| Formula | Space group | Theory | Remark | Result |
|---|---|---|---|---|
| Ba2La2Cu2Ti2O11 | P4/mmm | DFT (r2SCAN) | - | shear modulus 82.2 GPa; Young's modulus of elasticity 208 GPa; Poisson ratio (ν) 0.26; crystallographic density Dx 6.44 g/cc; bulk modulus 142 GPa; universal anisotropy index (5G_V/GR + KV/KR − 6) 0.27 |
| sodium copper titanium sulfide (Na3CuTi3S8) | R-3m, No. 166 | DFT (r2SCAN) | - | ρλ figure of merit along the worst transport axis 387 ×10⁻¹⁶ Ω m²; current spin polarisation P 98 % |
| intermetallic Au2Sn | Pnma, No. 62 | DFT (r2SCAN) | - | spectral reflectance R(λ) at 450 nm 75 %; spectral reflectance R(λ) at 550 nm 78 %; spectral reflectance R(λ) at 633 nm 78 %; spectral reflectance R(λ) at 650 nm 78 % |
| C9H8N2O7 | Fdd2, No. 43 | hybrid DFT (HSE06) | - | calculated bandgap 5.98 eV |
| ordered Zr1.5Ti0.5Ga | Cmmm, No. 65 | DFT (r2SCAN) | - | volume 19.3 Å³ per atom |
| cesium cadmium uranium oxide (Cs2CdU3O12) | R-3m, No. 166 | DFT (r2SCAN) | - | μ0M 0.064 T; spin polarization ratio at the Fermi level -61 % |
| potassium vanadium fluoride (K4VF6) | R-3c, No. 167 | r2SCAN+U | - | magnetic moment 0.00 Bohr magnetons per atom |
| Y2Rh5SiB2 | P4/mbm, No. 127 | DFT (r2SCAN) | - | ΔHf -0.87 eV atom⁻¹ |
| intermetallic VW3Cr2 | P4/mmm, No. 123 | DFT (r2SCAN) | metallic, and in good metals electrons carry most of the heat | bulk/shear modulus ratio 2.38; vl 5.64 km s⁻¹; transverse sound velocity 2.93 km s⁻¹; average elastic wave velocity vm 3.28 km s⁻¹; θD 406 K; minimum lattice thermal conductivity 1.1 W/mK |
| potassium scandium neptunium sulfide (K4ScNp3S8) | R-3m, No. 166 | r2SCAN+rVV10 | - | effective mass of electrons 0.55 mₑ |
| PdPt2Bi | Imma | DFT (r2SCAN) | - | density of states at the Fermi energy 0.61 per eV per atom |
| C36H26S4 | P-1 | r2SCAN+rVV10 | - | C 2p electron count per atom (filled states) 3.1; H 1s electron count per atom (filled states) 0.7; occupied H 1s band center relative to the valence band maximum -6.59 eV; S 3p electron count per atom (filled states) 3.9; occupied S 3p band center relative to the valence band maximum -4.48 eV |
| cesium nickel phosphide (Cs2NiP2) | Cmcm, No. 63 | r2SCAN+rVV10 | - | density-of-states mass of conduction electrons 1.8 mₑ; effective density of states in the conduction band at room temperature 6.1e+19 cm⁻³; E_CB2 − E_CB1 0.39 eV; hole mass 2.3 mₑ; hole DOS effective mass 4.9 mₑ; effective valence band density of states (300 K) 2.8e+20 cm⁻³ |
| plutonium manganese silicide (PuMn2Si2) | I4/mmm, No. 139 | DFT (r2SCAN) | - | D(EF) with spin-orbit interaction 0.25 per eV per atom |
| strontium palladium platinum silicide (Sr2PdPt4Si3) | P-4m2, No. 115 | DFT (r2SCAN) | - | CIELAB lightness L* 78; a* 1; colour coordinate b* 3; chroma C* 3 |
| intermetallic CuAuZn | I4mm, No. 107 | DFT (r2SCAN) | - | shortest Cu–Zn bond length 2.54 angstrom; shortest Cu–Au bond length 2.70 angstrom |
| BaPtSbO6 | P312, No. 149 | DFT (r2SCAN) | - | bulk elastic modulus 97 GPa |
| KNa2CuO2 | I4mm | DFT (r2SCAN) | - | rate of change of the band gap with pressure 64.3 meV/GPa; calculated band-gap deformation potential dE_g/d ln V -2.81 eV; calculated derivative of the smallest direct gap with respect to ln V -3.31 eV; bulk modulus 43.7 GPa |
| Sr6AsN2I3 | C2/m, No. 12 | r2SCAN+rVV10 | - | volume 29.4 Å³ per atom |
| intermetallic BaCa2MgNi | P4/mmm, No. 123 | DFT (r2SCAN) | - | interband imaginary permittivity ε″ at 3 eV 6.1; interband imaginary permittivity ε″ at 5 eV 3.3 |
| intermetallic Y2Pt4Ga3Sn | P-4m2, No. 115 | DFT (r2SCAN) | metallic, and in good metals electrons carry most of the heat | bulk/shear modulus ratio 3.41; vl 4.18 km s⁻¹; transverse sound velocity 1.92 km s⁻¹; average elastic wave velocity vm 2.16 km s⁻¹; θD 241 K; minimum lattice thermal conductivity 0.63 W/mK |
| ordered Ca3As1.5P0.5 | P2_1/c, No. 14 | r2SCAN+rVV10 | - | density-of-states mass of conduction electrons 0.44 mₑ; effective density of states in the conduction band at room temperature 7.4e+18 cm⁻³; E_CB2 − E_CB1 0.00 eV; hole mass 1.2 mₑ; hole DOS effective mass 1.4 mₑ; effective valence band density of states (300 K) 4.2e+19 cm⁻³ |
| CrSn3Br2Cl6 | C2/m, No. 12 | r2SCAN+U+rVV10 | - | b-axis electron effective mass 1.1 mₑ; electron mass 16° off the c-axis 1.6 mₑ; effective mass of conduction electrons along a direction inclined 16° to the reciprocal lattice vector a* 3.5 mₑ |
| MgIBr | P2_1/m, No. 11 | r2SCAN+rVV10 shifted to the HSE06 gap | - | direct optical absorption onset E_onset at 1 μm⁻¹ 4.90 eV; calculated blueshift of the absorption onset from the bandgap 0.31 eV; direct optical absorption onset E_onset at 10 μm⁻¹ 5.64 eV; α_direct at λ = 589 nm 0.00 per μm; ideal PCE at 0.5 μm absorber thickness (direct transitions only) 0.0 % |
| CaPtAu3 | Cmcm | DFT (r2SCAN) | - | unscreened intraband plasma energy 3.98 eV; minimum Drude plasma frequency over polarization directions 3.50 eV; Q_LSP (−ε′/ε″) at 633 nm 0.10; fraction of incident sunlight absorbed by an opaque specimen 44 %; daylight transmittance of a 10 nm film 27 %; spectral extent of optical hyperbolicity 0.00 eV |
| lanthanum manganese indium sulfide (La2MnInS5) | Cmc2_1, No. 36 | DFT (r2SCAN) | - | principal component of the electric field gradient at the manganese site 4.58 ×10²¹ V/m²; quadrupole asymmetry parameter for manganese 0.36; modulus of the manganese nuclear quadrupole coupling e²Qq/h 36.6 MHz; position of the highest-frequency peak in the manganese NQR spectrum 10.7 MHz; principal component of the electric field gradient at the indium site 1.93 ×10²¹ V/m²; quadrupole asymmetry parameter for indium 0.17 |
| NaPuO(PO4) | C2/c, No. 15 | hybrid DFT (HSE06) | - | calculated min. direct gap 2.84 eV |
| Ta4GaSiC2 | P-6m2, No. 187 | DFT (r2SCAN) | - | density of states at the Fermi energy 0.32 per eV per atom |
| intermetallic Pd12PtCu3 | P4/mmm, No. 123 | DFT (r2SCAN) | - | magnetic moment 0.18 Bohr magnetons per atom |
| calcium manganese nickel germanide (CaMnNiGe2) | I-4m2, No. 119 | DFT (r2SCAN) | - | largest magnetic moment from the spin density integrated over an atomic sphere 3.44 Bohr magnetons |
| intermetallic Sc3CoSn3 | C2/m, No. 12 | DFT (r2SCAN) | - | ΔHf -0.53 eV atom⁻¹ |
| erbium nickel phosphide (ErNiP) | P6_3/mmc, No. 194 | DFT (r2SCAN) | - | unscreened intraband plasma energy 3.70 eV; minimum Drude plasma frequency over polarization directions 3.30 eV; lowest plasmon energy ħω_pl 17.79 eV; Q_LSP (−ε′/ε″) at 633 nm 0.11; fraction of incident sunlight absorbed by an opaque specimen 54 %; daylight transmittance of a 10 nm film 41 % |